Formula  Space group  Case  Functional  Result
ordered In$_{0.75}$Al$_{0.25}$N  Pmm2, orthorhombic  neutral Li interstitial, supercell of 32 atoms  r2SCAN  calculated largest energy gap near the Fermi level 0.588 eV; calculated HOMO-LUMO gap 0.000 eV
(10-10)-oriented Mn$_6$Ge$_2$P surface  P-62m, hexagonal  21.9 Å thick layer  PBEsol  work function 4.6 eV
CoNi2B  P1  -  PET-OMat-S (machine-learned potential)  compression modulus 236 GPa
HfS2  -  Ti substituting for Hf in a sheet, 25% Ti  HSE06  calculated largest energy gap near the Fermi level 1.653 eV; calculated HOMO-LUMO gap 1.653 eV